DFT results

crystal & space group & case & theory & largest lasting moment of a d shell in the paramagnet [μB] & largest instantaneous moment of a d shell [μB] & mass enhancement of the quasiparticles \\
\hline
barium vanadium sulfide BaVS$_{3}$ & Cmc2$_{1}$, #36 & (110) face, 5.7 Å film & PBEsol+DMFT & 0.739 & 1.837 & 1.708 \\